Calculations on ordered Ba₂AsCl₀.₂Br₀.₈ [R-3m, No. 166] with PBE yield a ΔH_f of -1.7 eV per atom.
Calculations on ordered Cd₀.₅Zn₀.₅O [P-4m2, No. 115] with SevenNet-l3i5 (machine-learned potential) yield a ΔH_f of -1.2 eV per atom.